According to r2SCAN meta-GGA, neutral Zr_Y in Y₄ZrN₅ [I4/m] (30-atom host supercell) has a density of states within about 0.4 eV of the Fermi level of 0.178 states/eV per atom.